Simulation summary

compound	space group	case	method	result
Ca2ZnGa	#123	-	DFT (r2SCAN)	3d-projected electron count per Zn site in the occupied bands 10; centroid of the occupied Zn 3d PDOS (E_F = 0) -7.19 eV; 4s-projected electron count per Ga site in the occupied bands 1.7; centroid of the occupied Ga 4s PDOS (E_F = 0) -5.64 eV; 4p-projected electron count per Ga site in the occupied bands 3.2; centroid of the occupied Ga 4p PDOS (E_F = 0) -1.17 eV
Li2TaO3	#12	-	DFT (r2SCAN)	calculated E_gap 0.68 eV
MoBr2Cl2	#12	-	r²SCAN+U+rVV10	electron effective mass along a 1.6 m0; conduction-band effective mass along b 3.4 m0
LiZrIrSn	#216	-	DFT (r2SCAN)	mean atomic volume 16.8 Å³/atom
Sr2MgAu3Sb4	P-4m2	121Sb Mössbauer spectrum	r²SCAN+rVV10	⟨δ⟩ relative to InSb -0.48 mm/s
CaCu3Cr2Sb2O12	#201	-	r²SCAN+U	VB effective density of states at 300 K 1.2e+20 cm⁻³; ΔE to next VB (same spin) 0.00 eV; energy distance to the opposite-spin VBM 0.19 eV
Li2AgCaF8	#12	-	r²SCAN shifted to the HSE06 gap	index of refraction at 589 nm along a principal axis tilted 4° from a 1.92; refractive index n_b at 589 nm 1.99; n (λ = 589 nm, E nearly ⊥ ab) 2.14
CoPdO4	#14	-	hybrid DFT (HSE06)	calculated E_gap 0.45 eV